Compound  Case  Functional  Remark  Result
the gas-phase reaction SiH2I2 → SiI2 + H2  -  PBE0-D3(BJ)  -  molar enthalpy of reaction, Δ_rH_m, at 298 K 142.9 kJ/mol; ΔS(298 K, 1 bar) for the reaction 125 J/(mol K)
gas-phase reaction CH3N(CH3)CHO → CH3N(CH2)CHO + H  -  ωB97M(2)//PBE0-D3(BJ)  not checked against measurements  298 K enthalpy of reaction 392.3 kJ/mol
gas-phase reaction In(NHtBu)3 → In(NH2)(NHtBu)2 + Me2C=CH2  -  CCSD(T)//PBE0-D3(BJ)  not checked against measurements  molar enthalpy of reaction, Δ_rH_m, at 298 K 64.7 kJ/mol
gas-phase reaction TeH(NHMe) → Te + MeNH2  -  CCSD(T)//PBE0-D3(BJ)  not checked against measurements; spin-orbit coupling is treated only roughly  molar enthalpy of reaction, Δ_rH_m, at 298 K 50.1 kJ/mol
the gas-phase reaction Ru(tmm)(CO)2 + Si(OH)(CH3)(OSiH3)2 → RuH(OSi(CH3)(OSiH3)2)(tmm)(CO)2  second reactant: a molecular model of a silanol beside a methyl; surface modeled: a low-k organosilicate; tmm: trimethylenemethane  r2SCAN-D4//ωB97X-D3(BJ)  not checked against measurements; the pair has a much lower bound form, so the molecule may stay on the site instead; a species has a lower, rearranged form; a species is a high-lying triplet, not what would really form  H(products) − H(reactants) at 298 K 119.9 kJ/mol
gas-phase reaction Ti(iPr)(NMe2)3 → TiH(NMe2)3 + propene  -  PBE0-D3(BJ)  not checked against measurements  molar enthalpy of reaction, Δ_rH_m, at 298 K 113.8 kJ/mol; ΔS(298 K, 1 bar) for the reaction 168 J/(mol K)
gas-phase reaction cyclo[CH2CH2CH2CH2CH2CH2] → cyclo[CH2CH2CH2CH2CHCH] + H2  -  ωB97M(2)//PBE0-D3(BJ)  not checked against measurements  298 K enthalpy of reaction 124.4 kJ/mol
gas-phase reaction ZrCp2(OtBu)2 → ZrCp2(OH)(OtBu) + Me2C=CH2  -  PBE0-D3(BJ)  not checked against measurements  molar enthalpy of reaction, Δ_rH_m, at 298 K 78.3 kJ/mol; ΔS(298 K, 1 bar) for the reaction 187 J/(mol K)
gas-phase reaction Al(N(CH3)2)2(dmap) → Al(N(CH3)2)2 + dmap  dmap: 1-dimethylamino-2-propoxide  r2SCAN+rVV10//PBE0-D3(BJ)  not checked against measurements  298 K enthalpy of reaction 519.5 kJ/mol
gas-phase reaction SnMe3(vinyl) → SnHMe3 + C2H2  -  ωB97M(2)//PBE0-D3(BJ)  not checked against measurements  molar enthalpy of reaction, Δ_rH_m, at 298 K 155.4 kJ/mol
the gas-phase protolysis IrCp(CO)2 + CH3OH → Ir(CH3O)(CO)2 + CpH  -  PBE0-D3(BJ)//ωB97X-D3(BJ)  the same calculation in ωB97M-V missed its lab check on transition metals' reaction enthalpies  H(products) − H(reactants) at 298 K 157.2 kJ/mol
gas-phase silylation Co(tmeda)Cl2 + Si2H6 → Co(tmeda)(SiH3)Cl + SiH3Cl  tmeda: tetramethylethylenediamine  PBE0-D3(BJ)//ωB97X-D3(BJ)  not checked against measurements  H(products) − H(reactants) at 298 K 62.9 kJ/mol